First-principles data

compound  symmetry  case  theory  result
NiFe2Co  P-6m2  -  revTPSS  density of states within about 0.2 eV of the Fermi level 1.132 states/eV per atom; mean Fermi velocity 2.373 10⁵ m/s; spin polarisation near the Fermi level -71.48 %; largest spin moment on one atom 2.517 μB
Mn6InGaC2  Fm-3m  spins ferromagnetic  GGA-PBEsol  volume 11.1 Å³ per atom